DFT results

Task: estimate the r2SCAN+U result for ordered CaW0.5Mo0.5O3 [#14].
Answer: electric field gradient (EFG) V_zz at calcium nuclei -2.87 ×10²¹ V/m², EFG asymmetry parameter η at the Ca site 0.55, Ca quadrupolar coupling constant C_Q (absolute value) 2.83 MHz, highest-frequency Ca NQR line 0.588 MHz, electric field gradient (EFG) V_zz at tungsten nuclei 15.7 ×10²¹ V/m² and EFG asymmetry parameter η at the W site 0.09

Q: What does r²SCAN give for CaReO3 [#44]?
A: The electric field gradient (EFG) V_zz at calcium nuclei is 2.28 ×10²¹ V/m², the EFG asymmetry parameter η at the Ca site is 0.50, the Ca quadrupolar coupling constant C_Q (absolute value) is 2.25 MHz, the highest-frequency Ca NQR line is 0.470 MHz, the electric field gradient (EFG) V_zz at rhenium nuclei is 28.8 ×10²¹ V/m² and the EFG asymmetry parameter η at the Re site is 0.91.

Task: estimate the r²SCAN result for Ca2NiGa3 [#8].
Answer: electric field gradient (EFG) V_zz at nickel nuclei 1.78 ×10²¹ V/m², EFG asymmetry parameter η at the Ni site 0.01, Ni quadrupolar coupling constant C_Q (absolute value) 6.99 MHz and highest-frequency Ni NQR line 3.49 MHz

Q: What does r²SCAN give for Na2Cr2SiSe6 [C2/m]?
A: The electric field gradient (EFG) V_zz at sodium nuclei is -0.42 ×10²¹ V/m², the EFG asymmetry parameter η at the Na site is 0.04, the Na quadrupolar coupling constant C_Q (absolute value) is 1.05 MHz, the highest-frequency Na NQR line is 0.527 MHz, the electric field gradient (EFG) V_zz at chromium nuclei is 0.63 ×10²¹ V/m² and the EFG asymmetry parameter η at the Cr site is 0.45.